First-principles data

crystal & space group & case & functional & remark & result \\
\hline
YWN3 & R3c & Se substituting for N, 1 in 24 & r2SCAN & - & net spin moment of the cell 1 μB; largest spin moment on one atom 0.185 μB \\
YAlO$_{3}$ (yttrium monoaluminate) & R$\bar{3}$c, rhombohedral & Ti dopant on an Y site, substituted fraction x = 1/8 & PBEsol & - & net spin moment of the cell 1 μB; largest spin moment on one atom 0.786 μB \\
intermetallic CoAl$_{11}$ & P$\bar{3}$m1, trigonal & neutral Al-site vacancy (site 4 of 6), simulation box of 48 atoms & HSE06 & doubtful & net spin moment of the cell 4.56 μB \\
ZrSiO4 & I41/amd & Sb substituting for Zr, 1 in 8 & r2SCAN & - & net spin moment of the cell 1 μB; largest spin moment on one atom 0.271 μB \\
BSF & P2$_{1}$/m, monoclinic & neutral F-site vacancy, simulation box of 24 atoms & TASK & - & net spin moment of the cell 1 μB; largest spin moment on one atom 0.448 μB \\
Ag2ZnSiTe4 & I-4 & I substituting for Te, 1 in 20 & AM05 & doubtful: the moment doesn't fit the electron count, so bands are partly filled on this k-mesh & net spin moment of the cell 0.750 μB; largest spin moment on one atom 0.145 μB \\
BaSr2GaO4F & I4/mcm & Pb substituting for Ga, 1 in 4 & r2SCAN & - & net spin moment of the cell 1 μB; largest spin moment on one atom 0.182 μB \\
Mg2Cd2Zn4AsTe7 & P1 & close pair & HSE06 & doubtful & net spin moment of the cell 0.243 μB; largest spin moment on one atom 0.087 μB \\
Cd$_{3}$Hg$_{3}$SeTe$_{5}$ & P3m1, trigonal & neutral Cd-site vacancy (site 2 of 3), simulation box of 36 atoms & AM05 & doubtful: the moment doesn't fit the electron count, so bands are partly filled on this k-mesh & net spin moment of the cell 0.690 μB; largest spin moment on one atom 0.144 μB \\
Rb$_{4}$Au$_{2}$SbBi & Amm2, orthorhombic & Mn dopant on an Au site, substituted fraction x = 1/8 & r2SCAN & - & net spin moment of the cell 4 μB; largest spin moment on one atom 4.098 μB \\
ordered InP$_{0.625}$As$_{0.375}$ & P3m1, trigonal & neutral In-site vacancy (site 3 of 8), simulation box of 48 atoms & MGGAC & doubtful: the moment doesn't fit the electron count, so bands are partly filled on this k-mesh & net spin moment of the cell 1.953 μB; largest spin moment on one atom 0.355 μB \\
BaV$_{2}$P$_{4}$O$_{14}$ & P$\bar{1}$, triclinic & Cl dopant on an O site (site 5 of 7), substituted fraction x = 1/28 & r2SCAN & - & net spin moment of the cell 9 μB; largest spin moment on one atom 1.972 μB \\